Computed values

ωB97M-V/SMD//B3LYP-D4 with no outer waters predicts that Pt(NH2OH)2(H2O)2²⁺ (aq) (square planar, singlet, ligand bound by 2 amine N, protonated at O on N ×2; ligand, in any protonation state: hydroxylamine) has a WBO_min(Pt–N_amine, ligand) of 0.50, a max. Wiberg bond order Pt···N (ligand amine) of 0.52, a lowest Pt–OH2 Wiberg bond index of 0.30 and a largest Wiberg index between platinum and any aqua ligand of 0.31.